First-principles data

r²SCAN gives the (110) facet of orthorhombic AgInS2 a surface energy γ of 0.43 J/m^2.